First-principles data

## α-quartz SiO2 (space group P3221), Ge_Si, under the most favourable growth conditions for the dopant, Δμ_Ge = -3.25 eV and Δμ_Si = -6.86 eV relative to the elemental phases
r2SCAN with HSE06 band edges results
remark: not checked against measurements
energy of formation for net charge 0 with the electron chemical potential at the VBM: 0.31 eV
energy of formation for net charge -1 with the electron chemical potential at the VBM: 7.25 eV
defect formation energy with EF halfway between the VBM and CBM: 0.31 eV

## α-Al2O3, Ni_i, charge 0, atom: O with 4 Al at 1.82 to 2.08 Å and 1 Ni at 1.83 Å, 1.8 Å from the defect
PBEsol ΔSCF on r2SCAN geometries results
remark: such values missed their lab check
O 1s core-electron binding energy shift (ΔCEBE) relative to the pristine lattice: 0.08 eV

## amorphous InGaZnO4 with a low mass density of 4.75 g cm⁻³, Zn atom (neighbours O at 1.92, 1.97 and 2.03 Å; nearest metal Ga at 2.87 Å; 3.82 Å from the defect) at an O vacancy holding one H (charge 0; as H on metal; the missing O was bonded to 1 Ga and 3 Zn; nearest metals Ga at 1.6 Å, Zn at 1.8 Å, Zn at 2.2 Å, Zn at 3.7 Å and Zn at 3.8 Å)
HSE06 on r2SCAN geometries results
remark: a learned potential made the glass; this form is never the stable one in HSE06
s-like net spin within the atom's PAW radius: 0.033 electrons
α minus β p-electron population in the atom's PAW sphere: 0.036 electrons
on-site d spin population (PAW sphere): 0.015 electrons

## conversion of ZnF* + H* to Zn* + HF* over the molybdenum (110) surface
rev-vdW-DF2 results
remark: this method puts whole depositions too far uphill
ΔrE for separately adsorbed species: 1.36 eV

## orthorhombic TiSi (space group Pnma), H_i, most favorable position, H surrounded by 4 Ti and 4 Si atoms, with respect to H in gaseous H2
RPBE on rescaled r2SCAN geometries results
remark: not checked against measurements
solution energy E_sol excluding zero-point energy: 0.37 eV
E_sol incl. r2SCAN ZPE: 0.41 eV

## β-Si3N4(0001) covered with NH2 (6.0 nm⁻²) and NH (6.0 nm⁻²), band of the antisymmetric N-H stretch of hydrogen-bonded NH2 bonded to Si (the higher in wavenumber of 2 such; one mode per cell) at the reacting site after the step N-MoF5* + N2H4 → N-MoF4(NHNH2)* + HF (earlier: MoF6 binds at N-H and loses F as HF; one surface proton had also moved), cell area 1.5 nm²
r2SCAN+rVV10 results
remark: such values missed their lab check in r2SCAN+rVV10; the product may have lower forms; rough for a hydrogen-bonded group
anharmonic frequency (Morse estimate): 3493 cm^-1

## cubic ScAl (space group Pm-3m), Sc_i, displacing one Al atom from its lattice site
RPBE + defect scattering theory results
remark: not checked against measurements; may not be converged with the cell's size; less reliable, as a host atom has left its site; may depend on the cell's size; it's magnetic in only some functionals
residual resistivity per atomic percent in the dilute limit: 44.7 μΩ cm per at.%

## 4H-SiC(11-20) with all other sites capped by H, reaction H(g) + NH2* → NH* + H2(g) (abstraction by a radical) at a surface Si atom, H* on an C next to the site, 1.07 nm² cell
r2SCAN+rVV10 results
remark: this method missed its lab check on barriers
forward reaction barrier from the adsorbed state: 0.47 eV
ETS relative to separated reactants: 0.35 eV
Ea,rev (from adsorbed products): 0.29 eV
effective energy barrier including the desorption step (largest climb from any state to any later state): 0.47 eV

## isolated Ti adatom at the A-type step (square microfacet) of Ru(0001)
transition-state theory on RPBE with PBEsol's prefactor results
remark: the same calculation in r2SCAN+rVV10 missed its lab check on barriers
downhill hop rate across the step edge, per path, 25 °C: 380 s⁻¹
downhill hop rate across the step edge, per path, 100 °C: 36000 s⁻¹
downhill hop rate across the step edge, per path, 250 °C: 6.7e+06 s⁻¹
downhill hop rate across the step edge, per path, 400 °C: 1.2e+08 s⁻¹

## initially clean bixbyite In2O3(111) after adsorption of 0.6 HF/nm², reaction HF(g) → HF(surface, split or whole), 1.78 nm² surface cell
RPBE//r2SCAN+rVV10 results
remark: not checked against measurements
integral reaction energy at this coverage, averaged from zero coverage: -1.50 eV

## polar orthorhombic (Pca21) HfO2 with Fe on 12.5% of the cation sites and compensating vacancies on 3.12% of the O sites, stress-free, one quasi-random Hf28Fe4O62 cell, uniform polarization reversal with the polar and spacer layers swapping roles
r2SCAN+rVV10 results
remark: not checked against measurements; an electronic state is unsure
ΔE between final and initial polarization states, E_final − E_initial, with dopants kept on their original sites: 47.3 meV per formula unit
half the switched polarization along c: 45.5 μC/cm²

## beta-Ga2O3 (space group C2/m), Cl on O's site next to Li on Ga's site, in its lowest form at each charge
DFT (r2SCAN) results
remark: not checked against measurements
trap level Et − Ev (0/+): 0.31 eV
pressure coefficient of the (+1/0) charge transition level with respect to the valence band edge: -9 meV/GPa
rate of change with pressure of EC − ET for the (+1/0) level: 54 meV/GPa